Computed values

formula, space group, method, result
Zr3RhO, Cmcm, r²SCAN, absorption of a small sphere in water (400 to 700 nm) 17 μm²/μm³; absorption of a small sphere in water (700 to 1350 nm) 4.7 μm²/μm³
LiCa3RuO6, R-3c, r²SCAN, bulk modulus 114 GPa
SrScPt2Zn, I-4m2, r²SCAN, width of hyperbolic range 0.00 eV; mean interband ε2 from 800 to 2500 nm 26
NaCl-type LaSb, -, r²SCAN+rVV10, mean Bader basin volume (La) 24.5 Å³; mean Bader basin volume (Sb) 45.2 Å³
NaNbS6, Cc, HSE06, calculated least direct gap 2.58 eV; calculated band gap with spin-orbit coupling 2.49 eV
Pd6S, P-31c, r²SCAN, states at the Fermi level 0.57 per eV per atom
MgZrAgIn, Pmmm, r²SCAN, quadrupole coupling size (In) 300 MHz; highest NQR line (In) 49.9 MHz
Cs4SeS, P4/mmm, r²SCAN+rVV10, electron density of states mass 0.35 m_e; effective density of conduction states at 300 K 5.2e+18 per cm³; distance to the next conduction band 0.47 eV; hole mass 2.7 m_e; hole density of states mass 6.6 m_e; effective density of valence states at 300 K 4.2e+20 per cm³
Ca2Pt4Ga3As, P-4m2, r²SCAN, unscreened plasma energy of free electrons 3.29 eV; least unscreened plasma energy over polarisations 1.79 eV; lowest plasmon 13.42 eV; plasmonic quality −ε1/ε2 at 633 nm 0.75; sunlight absorbed by an opaque piece 35 %; daylight through a 10 nm film 31 %
TaPt3Al2, P4/mmm, r²SCAN, reflectance (450 nm) 45 %; reflectance (550 nm) 49 %; reflectance (633 nm) 53 %; reflectance (650 nm) 55 %
La4Te7, P-42m, r²SCAN+rVV10, reflectance (450 nm) 35 %; reflectance (550 nm) 28 %; reflectance (633 nm) 25 %; reflectance (650 nm) 25 %
Rh2CrGa, I4/mmm, r²SCAN, nearest neighbours (Rh–Cr) 2.61 Å; nearest neighbours (Rh–Ga) 2.61 Å